Calculated properties

## the reaction RhH(PF3)4(g) + 1/2 Si2H6(g) → RhSi(s) + 4 PF3(g) + 2 H2(g)
optB88-vdW//rev-vdW-DF2 results
remark: this method missed its lab check, putting depositions too far uphill
ΔEel for the reaction: 0.15 eV
reaction free energy ΔG(T = 200 °C, pi = 1 bar for each gas): -3.16 eV
reaction free energy ΔG(T = 300 °C, pi = 1 bar for each gas): -3.77 eV
reaction free energy ΔG(T = 400 °C, pi = 1 bar for each gas): -4.38 eV

## amorphous SiO2 with 4.1 OH/nm², reaction O-H* + Ru(dmbd)(CO)3 → O-Ru(CO)3(dmbd·H)* (Ru(dmbd)(CO)3 = tricarbonyl(2,3-dimethylbutadiene)ruthenium) at a full inhibitor layer of bis(dimethylamino)dimethylsilane (bound by SiMe2(NMe2)2 + H* → SiC4H12N* + C2H7N; 2.1 per nm²), cell footprint 1.45 nm², gas pressure set to 10 Pa
transition-state theory on HSE06-D3(BJ)//r2SCAN+rVV10 results
remark: not checked against measurements; one patch of a glass that a learned potential made; the product can fall back, so it assumes a further step that takes 1 s; the slab has a lower form; with estimated vibrations
log₁₀ of the net reaction rate per surface site (s⁻¹) at 150 °C, side reactions ignored: -29.7
log₁₀ of the net reaction rate per surface site (s⁻¹) at 250 °C, side reactions ignored: -24.8
log₁₀ of the net reaction rate per surface site (s⁻¹) at 350 °C, side reactions ignored: -22.8

## acetic acid adsorbed on bare Ge(100), with buckled dimers (p(2×2)), coverage 0.78 per nm², intact
rev-vdW-DF2//r2SCAN+rVV10 results
remark: the same calculation in r2SCAN+rVV10 missed its lab check
adsorption energy E_ads (negative = exothermic): -0.76 eV

## tetragonal (P42/nmc) phase of Hf0.5Zr0.5O2 doped with Be on 3.12% of cation sites, with 1.56% of the O sites vacant for charge compensation, εxx = εyy = 0% referred to the polar phase's (001) plane, this phase's own lowest-energy orientation, one SQS realization, Zr16Hf15BeO63
DFT-r2SCAN results
remark: the same calculation in r2SCAN+rVV10 missed its lab check; the tetragonal cell is distorted, and is tetragonal only on average
average clamped static dielectric constant: 33.9
clamped out-of-plane static dielectric constant with the c axis lying in the film plane: 39.5
minimum principal value of the static relative permittivity tensor at fixed strain: 19.4
intermediate principal low-frequency dielectric constant at constant strain, ionic plus electronic: 39.1
largest principal static dielectric constant at fixed strain: 43.0